{"compound": "thortveitite-type Sc2Ge2O7", "space_group": "C2/m", "system": "-1.5% biaxial strain in the (100) plane", "method": "r2SCAN", "longest distance from Sc to its first shell of neighbours [Å]": 2.180, "strain normal to the (100) plane [%]": 1.470}
{"compound": "tetragonal Mg2YCo2", "space_group": "I4/mmm", "method": "HSE06", "lowest optical phonon at the zone centre (negative if imaginary) [cm⁻¹]": 107.5}
{"compound": "tetragonal ordered In0.5Al0.25Ga0.25S", "space_group": "I-42m", "method": "r2SCAN", "density [g/cm³]": 4.034, "mean distance to the nearest neighbour [Å]": 2.462, "lattice constant a [Å]": 7.876, "lattice constant c [Å]": 6.033, "mean distance from the S site to its 2 nearest neighbours [Å]": 2.286}
{"compound": "trigonal Al3AsSb2", "space_group": "P3m1", "method": "LDA", "mean electron effective mass [electron masses]": 0.09}
{"compound": "tetragonal PbSiGe6", "space_group": "I-4", "system": "+2% biaxial strain in the (001) plane", "method": "PET-OMAD-S (machine-learned potential)", "lowest optical phonon at the zone centre (negative if imaginary) [cm⁻¹]": 55.40}
{"compound": "ZrAuCl6", "space_group": "P-1", "system": "-3% biaxial strain in the (010) plane", "method": "rVV10", "lowest optical phonon at the zone centre (negative if imaginary) [cm⁻¹]": 58.22}
{"compound": "Al2B4N3P3", "space_group": "C222", "system": "+3% uniaxial strain along [100], other dimensions held", "method": "MN12-SX", "calculated band gap [eV]": 1.12}
{"compound": "vacancy-ordered double perovskite Cs2GeCl6", "space_group": "Fm-3m", "method": "LDA", "formation energy [eV per atom]": -1.66, "measured": "formation enthalpy = -1451 kJ/mol, or -1.671 eV/atom (single crystal, 298 K)"}
{"compound": "orthorhombic BaTiRhP2", "space_group": "F222", "method": "HSE12", "calculated band gap [eV]": 0.00}
{"compound": "rhombohedral Cs2SeN2", "space_group": "R-3m", "method": "PET-MAD-S 1.6+D3(BJ) (machine-learned potential)", "shear modulus (Hill average) [GPa]": 9.37, "Young's modulus (Hill average) [GPa]": 23.27, "elastic constant C11 [GPa]": 28.04, "elastic constant C12 [GPa]": 9.35, "elastic constant C13 [GPa]": 5.64, "elastic constant C33 [GPa]": 38.69}
{"compound": "cubic IrNiCuAl", "space_group": "F-43m", "method": "MACE-MPA-0 (machine-learned potential)", "formation energy [eV per atom]": -0.39}
{"compound": "rhombohedral GeSi8C", "space_group": "R3m", "method": "HSE06", "remark": "without LO-TO splitting", "highest zone-center phonon frequency [cm⁻¹]": 759}
{"compound": "tetragonal ordered Mg0.5Hg0.5SiSb2", "space_group": "I-4", "method": "r2SCAN", "elastic constant C13 [GPa]": 39.91, "elastic constant C33 [GPa]": 66.75, "elastic constant C44 [GPa]": 32.93, "Poisson's ratio (Hill average)": 0.290, "longitudinal speed of sound in a polycrystal [km/s]": 3.962, "transverse speed of sound in a polycrystal [km/s]": 2.153}
{"compound": "SrCaHf2N4", "space_group": "P4mm", "system": "+1.6% biaxial strain in the (001) plane, other dimensions held", "method": "LC-ωPBE", "calculated band gap [eV]": 7.68}
{"compound": "monoclinic InGaAl4N3P3", "space_group": "Cm", "system": "-3% uniaxial strain along [100]", "method": "r2SCAN", "remark": "without LO-TO splitting", "highest zone-center phonon frequency [cm⁻¹]": 712}
{"compound": "Rb2Na2Mg3ZnAs4", "space_group": "Fmm2", "method": "vdW-DF2", "remark": "doubtful: the gap is so narrow that the bands may be inverted", "hole mass (harmonic mean over directions) [m_e]": 0.570}
{"compound": "HfZrZnIn", "space_group": "I4/mmm", "system": "at 10 GPa", "method": "r2SCAN", "volume [Å³ per atom]": 18.3}
{"compound": "monoclinic AgInTe2O8", "space_group": "C2/m", "system": "-1.5% biaxial strain in the (001) plane", "method": "PBEsol", "remark": "without LO-TO splitting", "highest zone-center phonon frequency [cm⁻¹]": 796}
{"compound": "In2AlGaP2Sb2", "space_group": "Cm", "system": "-1.6% biaxial strain in the (010) plane", "method": "r2SCAN", "energy relative to the unstrained cell [meV/atom]": 5.619, "mean in-plane stress, positive in tension [GPa]": -2.098}
{"compound": "Cs2NaMoF6", "space_group": "Fm-3m", "method": "LDA", "net magnetic moment [μB per atom]": 0.30}
{"compound": "monoclinic WMo2S2Se4", "space_group": "Cm", "system": "-1.2% uniaxial strain along [010]", "method": "r2SCAN+D3(BJ)", "volume [Å³ per atom]": 19.5}
{"compound": "Pb2SnSeTe2", "space_group": "Imm2", "method": "PBEsol", "formation energy [eV per atom]": -0.39}
{"compound": "orthorhombic SnMoTe4", "space_group": "Pmmn", "method": "r2SCAN", "remark": "doubtful: it includes the strain energy of another functional's geometry", "formation energy [eV per atom]": -0.03}
{"compound": "rhombohedral Y3Se2SF3", "space_group": "R32", "method": "HSE06", "mean electron effective mass [electron masses]": 0.32}
{"compound": "monoclinic InGaBAs3", "space_group": "Cm", "method": "HSE06", "calculated smallest direct gap [eV]": 0.971, "hole mass (harmonic mean over directions) [m_e]": 0.136}
{"compound": "orthorhombic PdPt5Ag2", "space_group": "Immm", "system": "+0.8% uniaxial strain along [001]", "method": "HISS", "density of states within about 0.2 eV of the Fermi level [states/eV per atom]": 0.594, "energy relative to the unstrained cell [meV/atom]": 0.390, "uniaxial stress, positive in tension [GPa]": 1.201}
{"compound": "monoclinic ordered SnZr0.5Ti0.5S2Se2", "space_group": "C2/m", "method": "r2SCAN+D3(BJ)", "remark": "without LO-TO splitting", "highest zone-center phonon frequency [cm⁻¹]": 327}
{"compound": "trigonal InAl2N3", "space_group": "P-3m1", "system": "at 9 GPa", "method": "HSE06", "calculated smallest direct gap [eV]": 4.583}
{"compound": "cubic VAu3", "space_group": "Pm-3m", "method": "r2SCAN+rVV10", "calculated band gap [eV]": 0.00}
{"compound": "tetragonal CaIrSn", "space_group": "P4/nmm", "method": "PET-OMat-S (machine-learned potential)", "remark": "without LO-TO splitting", "highest zone-center phonon frequency [cm⁻¹]": 201}
{"compound": "orthorhombic BaBeSi", "space_group": "Pnma", "method": "PET-OMAD-S (machine-learned potential)", "remark": "without LO-TO splitting", "highest zone-center phonon frequency [cm⁻¹]": 542}
{"compound": "monoclinic ordered In0.75Al0.25Sb0.75As0.25", "space_group": "Cm", "system": "-1% uniaxial strain along [100]", "method": "PBEsol", "volume [Å³ per atom]": 31.3}